Calculated properties

Within rev-vdW-DF2, an atomically thin sheet of tetragonal O4 Pb3 Sn1 (I4mm) (number of layers: 2) is found to have a mean distance to the closest neighbouring atom of 2.273 Å, a vertical height h between the lowest and highest atoms of 7.596 Å and an average layer spacing d$_{avg}$ of 5.130 Å.

Within r2SCAN, CoRu7Ge4Si4 (P1) (far pair) (remark: doubtful: the moment doesn't fit the electron count, so bands are partly filled on this k-mesh) is found to have a calculated gap between the highest occupied and lowest unoccupied levels of 0.000 eV.

The (110) surface of BaMg2N2 (P2/m) (8.0 Å film) was studied in r2SCAN+D4 (remark: doubtful: the cells may differ in a second way, such as a distortion that only some of them made, so their differences needn't come from the stated change), where its work function φ equals 2.6 eV.

Within r2SCAN, a neutral Nb self-interstitial (Nb$_\text{i}$) in monoclinic Nb1 O10 Ta3 (Pm) (28 atoms per supercell) (remark: doubtful) is found to have a net spin magnetic moment per cell of 1 μ_B.

N replacing C (N$_\text{C}$) (site 1 of 8) in rhombohedral C8 Mo1 Si7 (R3m) (doped with 12.5% nitrogen) was studied in PBEsol, where its density of states N(E) averaged over approximately E$_F$ ± 0.4 eV equals 0.192 states/eV per atom.

Within PBEsol, a neutral C-on-N antisite in Hf3C2N (I4/mmm) (30-atom cell) is found to have a density of states N(E) averaged over approximately E$_F$ ± 0.4 eV of 0.189 states/eV per atom.

The (100) surface of Li3PS2Se2 (P-421m) (6.2 Å film) was studied in r2SCAN (remark: doubtful: it includes the strain energy of another functional's geometry), where its specific surface energy equals 0.3 J/m².

A (110)-cut slab of Ge1 Ni1 Pt1 Si1 (~7 Å slab cut parallel to the {110} planes of the tetragonal parent structure) was studied in PBE, where its work function φ equals 4.9 eV.

Within PBEsol, rhombohedral B1 In1 N1 Sb1 (R3m) is found to have an average volume per atom of 17 A^3/atom.

Within PBE, Li2GeWO6 (R-3) is found to have an average electron effective mass of 0.84 m0.

Within HSE06, monoclinic Ge1 Se1 Sn1 Te1 (Cm) (remark: doubtful: the gap is so narrow that the bands may be crossed or inverted) is found to have a calculated band gap of 0.1 eV.

orthorhombic Ga3 In1 Sb4 (Amm2) was studied in PBE, where its average volume per atom equals 31 A^3/atom.

L1₂-ordered AgPt$_3$ was studied in PBE, where its B$_0$ equals 203 GPa.

A neutral vacancy on the Te sublattice (V$_\text{Te}$) (6-fold site) in trigonal Ge2 Se1 Sn1 Te2 (P3m1) (24 atoms per supercell) was studied in HSE06, where its calculated largest gap near E$_F$ equals 0.526 eV and its calculated gap between the highest occupied and lowest unoccupied levels equals 0.526 eV.

In experiments on Mg1 O1 (Fm-3m), the electron affinity is 1.2 eV. Within PBE, the (001) face of cubic Mg1 O1 (Pm-3n) (6.6 Å thick layer) is found to have a CBM depth below vacuum of 3.8 eV.

Within PBE, Ge replacing C (Ge$_\text{C}$) (next to 6 Ti) in trigonal Al2 C2 Nb1 Ti3 (P3m1) (doped with 25% germanium) is found to have a lattice constant a of 3.054 Å, a c-axis lattice parameter of 14.74 Å, a mean dopant–neighbour distance over the 6 closest atoms of 2.763 Å and a per-atom volume change ΔV/V$_0$ of 5.389 %.

In the lab, bulk Si (adamantine, Fd-3m) shows a band gap of 1.12 eV (300 K). Within PBE, the (110) face of diamond cubic Si (H-terminated 7.7 Å slab) is found to have a calculated band gap of 1.2 eV.

Au substituting for Fe in a sheet of FeS (25% Au) was studied in LDA, where its work function φ equals 4.7 eV.

The neutral Ar interstitial (Ar$_\text{i}$) in trigonal Al1 In2 P3 (P3m1) (24 atoms per supercell) was studied in HSE06@PBE, where its calculated largest gap near E$_F$ equals 0.687 eV and its calculated gap between the highest occupied and lowest unoccupied levels equals 0.687 eV.

trigonal B1 Ga1 In1 P3 (P3m1) was studied in PBEsol, where its C33 equals 218.8 GPa, its C44 equals 44.09 GPa, its Voigt-Reuss-Hill Poisson ratio ν$_{VRH}$ equals 0.278, its empirically predicted hardness H$_V$ equals 6.907 GPa, its isotropic aggregate V$_P$ equals 5.913 km s⁻¹ and its polycrystalline transverse sound velocity equals 3.280 km s⁻¹.

As measured, MoTe2 (P63/mmc) has an ionisation energy of 4.9 eV ((0001) face, photoemission). Within r2SCAN+rVV10, a sheet of 3R-MoTe2 (R3m) (1 layer) is found to have an ionization potential of 5.1 eV.

Within r2SCAN+rVV10, an atomically thin sheet of tetragonal Ge1 O1 (P4/nmm) (number of layers: 5) is found to have an ionization potential of 5.0 eV.

A neutral vacancy on the O sublattice (V$_\text{O}$) (3-fold site) in tetragonal O8 Ti1 Zr3 (I-42m) (24 atoms per supercell) was studied in PBEsol, where its mean outward NN displacement Δr around the defect equals -0.020 Å and its largest displacement of a host atom equals 0.169 Å.

Within PBEsol, the (001) face of NaCl-type SnSb (15.2 Å thick layer) is found to have a mean distance to the closest neighbouring atom of 2.956 Å, a distance between the top and bottom atomic planes of the slab of 12.11 Å and a shortest interatomic distance d$_{min}$ of 2.910 Å.